{"formula": "gas-phase reaction HfCp2Cl2 + HF → HfCp2FCl + HCl", "xc": "r2SCAN-D4//PBE0-D3(BJ)", "remark": "not checked against measurements; the barrier from the reactants' complex may be much higher", "HTS − ΣH(separated reactants) at 298 K, one step [kJ mol⁻¹]": 9.0}
{"formula": "gas-phase protolysis Pt(CH3)3Cp + HCOOH → Pt(HCOO)(CH3)2Cp + CH4", "xc": "PBE0-D3(BJ)//ωB97X-D3(BJ)", "remark": "the same calculation in ωB97M-V missed its lab check on activation energies", "enthalpy of the singlet transition state relative to the separated reactants at 298 K [kJ mol⁻¹]": 111.6}
{"formula": "gas-phase reaction GeEt2 → GeHEt + C2H4", "xc": "ωB97M-V//PBE0-D3(BJ)", "remark": "not checked against measurements; the saddle lies below the separated products", "one-step enthalpy of the transition state relative to the reactants at 298 K [kJ mol⁻¹]": 73.8, "one-step Gibbs energy of the transition state relative to the reactants at 298 K and 1 bar [kJ mol⁻¹]": 78, "one-step Gibbs energy of the transition state relative to the reactants at 500 K and 1 bar [kJ mol⁻¹]": 79, "one-step Gibbs energy of the transition state relative to the reactants at 700 K and 1 bar [kJ mol⁻¹]": 81}
{"formula": "the gas-phase protolysis Al(CH3)3 + HCl → Al(CH3)2Cl + CH4", "xc": "PW6B95-D3(BJ)//ωB97X-D3(BJ)", "remark": "the same calculation in ωB97M-V missed its lab check on activation energies", "enthalpy of the singlet transition state relative to the separated reactants at 298 K [kJ mol⁻¹]": -7.5}
{"formula": "gas-phase reaction Al(CH3CH(CH3)O)(CH3)2 + Si(OH)(CH3)(OSiH3)2 → Al(OSi(CH3)(OSiH3)2)(CH3CH(CH3)O)(CH3) + CH4", "case": "second reactant: a molecular model of a silanol beside a methyl; surface modeled: a low-k organosilicate", "xc": "r2SCAN-D4//ωB97X-D3(BJ)", "remark": "not checked against measurements", "enthalpy of the singlet transition state relative to the separated reactants at 298 K [kJ mol⁻¹]": -56.2}
{"formula": "the gas-phase reaction Ga(OEt)3 + H2O → Ga(OH)(OEt)2 + EtOH", "xc": "PBE0-D3(BJ)", "remark": "not checked against measurements; the saddle lies below the separated products; the reactants first form a complex; the barrier from the reactants' complex may be much higher", "HTS − ΣH(separated reactants) at 298 K, one step [kJ mol⁻¹]": -40.9, "entropic term ΔS‡ of the one-step barrier at 298 K and 1 bar, measured from separated reactants [J/(mol K)]": -152}
{"formula": "gas-phase reaction HfCl4 + HI → HfCl3I + HCl", "xc": "PBE0-D3(BJ)//ωB97X-D3(BJ)", "remark": "the same calculation in ωB97M-V missed its lab check on activation energies", "enthalpy of the singlet transition state relative to the separated reactants at 298 K [kJ mol⁻¹]": 21.5}
{"formula": "homogeneous gas reaction in which MoO2F2 and Si2H6 swap ligands to yield MoH(O)2F and SiH3SiH2F", "xc": "PBE0-D3(BJ)//ωB97X-D3(BJ)", "remark": "not checked against measurements", "enthalpy of the singlet transition state relative to the separated reactants at 298 K [kJ mol⁻¹]": 66.5}
{"formula": "gas-phase reaction Co(MeCp)(cod) + H2 → CoH(cod) + MeCpH", "case": "cod: 1,5-cyclooctadiene", "xc": "ωB97M-V//PBE0-D3(BJ)", "remark": "not checked against measurements; spin-contaminated; the products need a change of spin; oxidative addition wasn't searched", "HTS − ΣH(separated reactants) at 298 K, one step [kJ mol⁻¹]": 229.7, "ΔG^‡ at 298 K, 1 bar for one step, referenced to isolated reactants [kJ mol⁻¹]": 259, "ΔG^‡ at 500 K, 1 bar for one step, referenced to isolated reactants [kJ mol⁻¹]": 281, "ΔG^‡ at 700 K, 1 bar for one step, referenced to isolated reactants [kJ mol⁻¹]": 304}
{"formula": "the gas-phase oxidative addition CoCp(CO) + CH4 → CoH(CH3)Cp(CO)", "xc": "ωB97M-V//ωB97X-D3(BJ)", "remark": "this method missed its lab check on activation energies", "enthalpy of the singlet transition state relative to the separated reactants at 298 K [kJ mol⁻¹]": 88.0}
{"formula": "the gas-phase reaction AlMe2Et → AlHMe2 + C2H4", "xc": "PBE0-D3(BJ)", "remark": "the same calculation in ωB97M-V missed its lab check; the saddle lies below the separated products", "one-step enthalpy of the transition state relative to the reactants at 298 K [kJ mol⁻¹]": 122.8, "one-step activation entropy at 298 K and 1 bar [J/(mol K)]": -38}
{"formula": "the gas-phase reaction ZnH(NEtMe) → Zn + HNEtMe", "xc": "CCSD(T)//PBE0-D3(BJ)", "remark": "not checked against measurements", "one-step enthalpy of the transition state relative to the reactants at 298 K [kJ mol⁻¹]": 234.4}
{"formula": "gas-phase reaction SiH2Me2 → SiHMe + CH4", "xc": "PBE0-D3(BJ)", "remark": "the same calculation in ωB97M-V missed its lab check", "one-step enthalpy of the transition state relative to the reactants at 298 K [kJ mol⁻¹]": 297.1, "one-step activation entropy at 298 K and 1 bar [J/(mol K)]": 17}
{"formula": "gas-phase abstraction Cu(iPr-amd) + OH → Cu(CH3CH(CH2)NC(CH3)NCH(CH3)CH3) + H2O", "case": "iPr-amd: N,N'-diisopropylacetamidinate", "xc": "r2SCAN-D4//ωB97X-D3(BJ)", "remark": "the same calculation in ωB97M-V missed its lab check on activation energies; the saddle lies below the separated products", "enthalpy of activation at 298 K (doublet pathway, from separated reactants) [kJ mol⁻¹]": -140.2}
{"formula": "gas-phase abstraction reaction of TaF5 with CH3 to give TaF4 and CH3F", "xc": "PBE0-D3(BJ)//ωB97X-D3(BJ)", "remark": "the same calculation in ωB97M-V missed its lab check on activation energies; strong spin-orbit coupling is left out", "enthalpy of activation at 298 K (doublet pathway, from separated reactants) [kJ mol⁻¹]": 133.5}
{"formula": "gas-phase reaction Bi(OtBu)3 + H2O → Bi(OH)(OtBu)2 + tBuOH", "xc": "PBE0-D3(BJ)", "remark": "not checked against measurements; the barrier from the reactants' complex may be much higher", "HTS − ΣH(separated reactants) at 298 K, one step [kJ mol⁻¹]": 13.8, "entropic term ΔS‡ of the one-step barrier at 298 K and 1 bar, measured from separated reactants [J/(mol K)]": -169}